Computed values

Pb3SnSeTe2S (Pmm2), Pmm2 order with 62% unlike pairs; PET-OMat-S (machine-learned potential); ΔE relative to the Pmm2 ordered structure (46% unlike pairs): 14.96 meV atom⁻¹